A surface Hf atom (bonded to 6 O, and to O of the adsorbate; 1.5 Å below the adsorbate-free surface's top heavy atom; one of 2 alike) beside intact adsorbed Ti(OiPr)4 on hydroxylated monoclinic HfO2(-111) surface (2.3 terminal OH/nm², 2.3 bridging OH/nm²) (coverage 0.57 × 10¹⁴ cm⁻²) was studied in HSE06 ΔSCF on r²SCAN+rVV10 geometries (remark: its lab check passed, but had no case like this; less sure for a transition metal in a compound), where its E_B(Hf 4f7/2) − E_B(substrate Hf 4f7/2) equals -0.01 eV.